DFT results

Compound  Symmetry  Case  experimental value  Theory  Remark  Calculated band gap [eV]
W<sub>6</sub>B<sub>3</sub>C  Amm2  -  -  r²SCAN  -  0.0
ScAlN2  P4/mmm  +0.8% biaxial strain in the (001) plane  -  DD-r²SCANH  -  1.9
Cs3Rb5Te4  Pm  -  -  HSE  -  2.4
Sc<sub>2</sub>Se<sub>3</sub>  P-3m1  in the unit cell of Sc<sub>2</sub>S<sub>3</sub>  unstrained Sc2Se3 (Fddd): band gap = 2.13 eV  HSE06+D3(BJ)  -  1.2
CaEuSn<sub>4</sub>  P2/m  -  -  HISS  doubtful: it relaxed to a cell whose proportions differ from the given one's by over 8%  0.0
VRh<sub>2</sub>Ni  P4/mmm  -  -  HSE  -  0.0
Bi<sub>2</sub>SO<sub>6</sub>  Ccce  -  -  DD-RSH-CAM+SOC  -  3.9
BeZnGe<sub>2</sub>N<sub>4</sub>  I-4  pressurized to 1.5 GPa  -  LDA  -  2.6
Cs<sub>3</sub>AgBr<sub>4</sub>  Pm-3m  -  -  HSE  -  2.6
Ba3Mg2ZnCu6  C2/m  -  -  HSEsol  -  0.0
Mn<sub>9</sub>CoPt<sub>2</sub>  P-3m1  -  -  GGA-PBEsol  not the ground state  0.0
YInCO  R-3m  -  -  HSE12  -  1.5